DFT results

We ran r2SCAN+rVV10 on wurtzite Al0.75Sc0.25N with Hf on 2.08% of the cation sites and C on 2.08% of the anion sites (stress-free, one quasi-random Al35Sc12HfCN47 cell, uniform polarization reversal through the layered hexagonal structure) and found that its mean travel of the anions relative to the cations is 1.065 Å and its effective charge of an anion over its travel is -3.02 e.
When polar o-Hf0.5Zr0.5O2 co-doped on the cation sublattice with Y (6.25%) and Ta (6.25%) ((001) thin film, in-plane biaxial strain 0%, one Hf14Zr14Y2Ta2O64 quasirandom supercell, homogeneous ferroelectric switching with the path passing through the tetragonal polymorph) is calculated with r2SCAN+rVV10, the mean travel of the anions relative to the cations is 0.566 Å and the effective charge of an anion over its travel is -1.96 e.
When (Sr, Hf)-codoped w-GaN with Sr on 25% and Hf on 25% of cation sites (fully relaxed, one Ga24Sr12Hf12N48 SQS, uniform switching through the layered hexagonal (P6_3/mmc) structure) is calculated with r2SCAN+rVV10, the mean travel of the anions relative to the cations is 1.158 Å and the effective charge of an anion over its travel is -3.06 e.
We ran r2SCAN+rVV10 on polar o-HfO2 co-doped on the cation sublattice with Sr (6.25%) and Nb (12.5%) (unstressed, a single quasi-random Hf26Nb4Sr2O64 supercell, uniform P reversal in which polar and spacer layers trade places) and found that its mean travel of the anions relative to the cations is 0.542 Å and its effective charge of an anion over its travel is -1.98 e.
We ran r2SCAN+rVV10 on polar orthorhombic (Pca21) Hf0.75Zr0.25O2 with Ga on 6.25% of the cation sites and compensating vacancies on 1.56% of the O sites (stress-free, one quasi-random Hf23Zr7Ga2O63 cell, uniform polarization reversal with oxygen crossing the cation planes, through Pbcm) and found that its mean travel of the anions relative to the cations is 0.737 Å and its effective charge of an anion over its travel is -2.03 e.
When polar o-Hf0.5Zr0.5O2 co-doped on the cation sublattice with Al (6.25%) and W (3.12%) (unstressed, a single quasi-random Zr15Hf14Al2WO64 supercell, uniform P reversal in which polar and spacer layers trade places) is calculated with r2SCAN+rVV10, the mean travel of the anions relative to the cations is 0.473 Å and the effective charge of an anion over its travel is -1.94 e.
We ran r2SCAN+rVV10 on anion-doped polar o-ZrO2 with 3.12% of the anion sites occupied by N and 1.56% of the O sites vacant as charge compensation ((111) film at -2% biaxial strain (Zr32O61N2 cell), homogeneous reversal with exchange of polar and spacer layer roles) and found that its mean travel of the anions relative to the cations is 0.569 Å and its effective charge of an anion over its travel is -2.01 e.
We ran r2SCAN+rVV10 on anion-doped polar o-Hf0.5Zr0.5O2 with 3.12% of the anion sites occupied by N and 1.56% of the O sites vacant as charge compensation ((001) thin film, in-plane biaxial strain -2%, one Hf16Zr16O61N2 quasirandom supercell, homogeneous ferroelectric switching along the Pbcm path in which O²⁻ penetrates the cation planes) and found that its mean travel of the anions relative to the cations is 0.701 Å and its effective charge of an anion over its travel is -1.96 e.